DFT results

Calculations on alunite (KAl3(SO4)2(OH)6) with r²SCAN+rVV10 yield a cohesive energy of 4.82 eV atom⁻¹. Calculations on half-Heusler TiNiSb with r²SCAN yield a cohesive energy of 4.52 eV atom⁻¹. Calculations on Cs2AgVS4 (Fddd) with r²SCAN+rVV10 yield a cohesive energy of 3.91 eV atom⁻¹. With r²SCAN, we obtain for NaInSe2 (R-3m) a cohesive energy of 3.15 eV atom⁻¹. With r²SCAN, we obtain for KBOC (R3m) a cohesive energy of 6.00 eV atom⁻¹. With r²SCAN, we obtain for rhodochrosite (manganese carbonate) (R-3c) a cohesive energy of 5.61 eV atom⁻¹. Calculations on tetragonal BTO with r²SCAN+rVV10 yield a cohesive energy of 6.63 eV atom⁻¹. Calculations on L12 TiRh3 with r²SCAN yield a cohesive energy of 5.92 eV atom⁻¹. Calculations on niobium pentafluoride (C2/m) (geometry: r2SCAN-rVV10) with diffusion Monte Carlo yield a cohesive energy of 5.09 eV atom⁻¹. With r²SCAN, we obtain for YAg2 (I4/mmm) a cohesive energy of 3.60 eV atom⁻¹. Calculations on Cd12Ge17B8O58 (P-4) with r²SCAN yield a cohesive energy of 4.97 eV atom⁻¹. With r²SCAN, we obtain for B2 TiCo a cohesive energy of 5.10 eV atom⁻¹.